Calculations on C on Si's site near the interface of SiO2 on 4H-SiC(11-20) (0.9 Å into the 4H-SiC from interface 1, at a site bonded to 3 C + 1 O) with HISS (remark: one site in one model; one charge is only metastable; the same calculation in HSE06 missed its lab check) yield a Fermi level above the 4H-SiC VBM at which charge states +2 and +1 have equal formation energy of -0.29 eV and a Fermi level above the 4H-SiC VBM at which charge states -1 and -2 have equal formation energy of 3.92 eV.